non-crystalline In–Ga–Zn oxide with [In]:[Ga]:[Zn] = 1:1:2, O atom (bonded to 2 Ga and 2 Zn; 3.91 Å from the defect) at an O vacancy with one H 3.1 Å away (charge -1; as H on metal; the missing O was bonded to 2 Ga and 1 Zn; the metals nearest to the vacant site are In at 1.8 Å, Zn at 2.1 Å, Ga at 2.7 Å, In at 3.0 Å and Ga at 3.1 Å)
functional: LAK on r²SCAN geometries
remark: such values missed their lab check; a learned potential made the glass; it may ionize in a larger cell; metals trap two of the electrons, and in HSE06 such forms are almost never as stable as charge +1
nuclear quadrupole coupling constant C_Q of ¹⁷O: -1.44 MHz

Ti₂CN (#141), vacancy-mediated Cd diffusion, ordered alloy, substitutional on the Ti site, paired with a Ti vacancy
functional: r²SCAN
remark: this method missed its lab check; diffusion in real samples may be far faster
E_a for diffusion, equilibrium c_v, vs. bulk Ti: 9.82 eV

Zn-doped SiGe (F-43m, 6.25% of Ge sites substituted, 1.5×10²¹ cm⁻³), ordered alloy, periodic dopants in charge state q = 0, undoped lattice parameters from r2SCAN, w/o SOC
functional: TASK on r²SCAN geometries
remark: not checked against measurements
energy separation of the L valley from the lowest conduction band minimum in the undoped crystal: 0.541 eV
conduction valley shift (E_L − E_c)_doped − (E_L − E_c)_undoped: 0.044 eV

hexagonal La₂O₃, pair made of substitutional Hf on the La site and an O vacancy defect (Hf_La–Vac_O), charge -3, spin 1, on the O site with 4 La at a mean 2.39 Å, about Cs symmetry, nucleus: O with 1 Hf at 2.04 Å and 4 La at 2.36 to 3.16 Å, 4.58 Å from the atom with the most spin, mean of 2 alike
functional: PBEsol on HSE06 geometries
remark: the ground state is unsure
Fermi contact hyperfine coupling a_iso of ¹⁷O: 0.03 MHz
anisotropic part b of the ¹⁷O hyperfine interaction (A∥ = a_iso + 2b): -0.96 MHz
electric quadrupole interaction constant eQV_zz/h of O-17: -2.12 MHz
Voronoi atomic spin population ρ: 0.038 electrons

a Ge dangling bond (backed by two Ge and one O) near the interface of Al2O3 on Ge(001), 0.3 Å into the Ge from interface 2, the lower (001) face of Ge against Al2O3, total charge 0, reaction: Ge-H + HF → Ge-F + H2
functional: r²SCAN + harmonic transition-state theory
remark: one path at one site in one model; the reactants have a lower arrangement; only H's modes are counted; no tunnelling; not checked against measurements
H/D KIE for the forward step at 125 °C: 2.5
H/D KIE for the forward step at 400 °C: 1.8

amorphous In-Zn mixed oxide with a molar In-to-Zn ratio of 1:2, Zn atom (bonded to 4 O; 3.80 Å from the defect) (the lower in coupling of 2 such) at an O vacancy holding one H (charge +1; as H on metal; the missing O was bonded to 2 In and 2 Zn; nearest metals Zn at 1.9 Å, In at 2.0 Å, Zn at 2.3 Å, In at 2.4 Å and Zn at 3.3 Å)
functional: LAK on r²SCAN geometries
remark: such values missed their lab check; a learned potential made the glass
⁶⁷Zn quadrupole coupling C_Q (eQV_zz/h): 25.6 MHz

Si2CN4 (Aea2), Fe on C's site
functional: DD-RSH-CAM
remark: less sure for a partly filled d or f shell; this method missed its lab check
ε(0/1+) − E_v: 2.29 eV
E_c − ε(0/1+): 5.17 eV
ε(1−/0) − E_v: 3.70 eV
E_c − ε(1−/0): 3.76 eV

HfF₄(1̄11) surface, reaction Hf(C2H5)3* + F* + Zn(C2H5)2(g) → Hf(C2H5)4* + ZnF(C2H5)(g) at a top Hf atom (originally bonded to 6 F), 1.78 nm² surface cell
functional: r²SCAN+rVV10
remark: not checked against measurements
energy change on ligand uptake: 1.71 eV

BAs (F-43m) with Si on 3.12% of the As sites (1.1×10²¹ cm⁻³), periodic array of neutral dopants, at the undoped r2SCAN lattice
functional: r²SCAN
remark: not checked against measurements
change in the hole Fermi energy due to spin-orbit coupling (measured down from the valence band edge, rigid-band undoped host, same hole count): 0.064 eV

4H-SiC (P63mc), Sc on C's site, 4H polytype, hexagonal (h) C site, charge +3, 2 unpaired electrons, Sc relaxed off the site, like an interstitial beside a vacancy, no free-carrier scattering, 1e20 defects/cm³, averaged over directions
functional: HSE06 (partly with r²SCAN force constants) + T-matrix and Boltzmann transport
remark: the same calculation in r2SCAN missed its lab check on dopants that give free carriers; the defect's scattering is probably a little low; leaves out scattering by the defect's spin or reorientation; from a small supercell, whose images affect the defect strongly
suppression of the phonon thermal conductivity at room temperature: 69 %
added lattice thermal resistivity Δ(1/κ_L) at room temperature: 4.6 m K/kW

the reaction NiCp2* → Ni(cyclo[CCHCHCHCH])(Cp)* + H* on Ni/Si-terminated NiSi(111) precovered with 2.6 N(CH3)2 per nm², 1.54 nm² cell
functional: rev-vdW-DF2
remark: this method missed its lab check on clean surfaces' barriers
activation energy from the adsorbed reactant: 0.77 eV
ΔE_a,app (covered − clean), with gas-phase reference states: 0.55 eV

reaction AlH3(N(CH3)3)* → AlH2(N(CH3)3)* + H* on Ru(0001) precovered with 3.1 Me-amd per nm², 1.59 nm² cell, Me-amd: N,N'-dimethylacetamidinate
functional: r²SCAN+rVV10//rev-vdW-DF2
remark: the same calculation in rev-vdW-DF2 missed its lab check on clean surfaces' barriers; the clean surface's cell may differ in width
ΔE_a,app (covered − clean), with gas-phase reference states: 1.95 eV